* monoclinic HfO$_{2}$, defect pair of a Mg-for-Hf substitution and a Sc-for-Hf substitution (Mg$_{Hf}$–Sc$_{Hf}$), charge 0, spin 1/2, about C1 symmetry, nucleus: O with 1 O at 1.33 Å, 1 Sc at 2.28 Å, 1 Hf at 2.30 Å and 1 Mg at 2.44 Å, with the most spin: r²SCAN on HSE06 geometries (remark: in a test radical the isotropic part was over 25% off the all-electron value) isotropic hyperfine interaction with the oxygen-17 nucleus -61.3 MHz, axial component of the ¹⁷O hyperfine tensor, (A∥ − A$_{iso}$)/2 -71.5 MHz
* amorphous In-Zn oxide (In:Zn = 1:1), Zn atom (bonded to 3 O; to 4 O without the defect; 1.80 Å from the defect) at an O vacancy (charge 0; the missing O was bonded to 1 In and 2 Zn; nearest metals In at 1.2 Å, Zn at 1.8 Å, Zn at 1.8 Å, In at 3.4 Å and Zn at 3.5 Å): r2SCAN (remark: such values missed their lab check; a learned potential made the glass) C_Q (e²qQ/h) of ⁶⁷Zn -15.1 MHz, η$_{Q}$ 0.58
* 4H-SiC [P6$_{3}$mc], defect pair of a F-for-C substitution and a missing C atom (F$_{C}$–v$_{C}$), kk configuration on C sites, total magnetic moment 0 μ_B for q = +1 and 1 μ_B for q = 0, metastable configuration for q = +1: r2SCAN (remark: such energies were too low in their lab check) vertical emission energy for radiative electron capture at charge state +1 0.52 eV, vertical electron photoionization energy of the defect in charge state 0 1.62 eV, vertical PL energy, valence band hole captured by the defect at q = 0 0.99 eV, vertical excitation energy from the VBM to the defect level, initial charge state +1 2.09 eV
* the reaction SiH2I2* → SiHI2* + H* on Si-terminated tetragonal WSi2(112) precovered with 8.0 Cl per nm², 1.24 nm² cell: harmonic transition-state theory on rev-vdW-DF2 (remark: this method missed its lab check on clean surfaces' barriers; the surface itself rearranges; the layer rearranges into a lower form than its reference; the layer has a lower arrangement that the search missed; counts from the reactant's rearranged layer; the top may be too high, as its layer is in a higher form than the reactant's; may include a further rebuilding of the surface; no saddle was found on the path) lg(k$_{fwd}$/s⁻¹) at 200 °C -0.1, lg(k$_{fwd}$/s⁻¹) at 300 °C 2.4, lg(k$_{fwd}$/s⁻¹) at 400 °C 4.1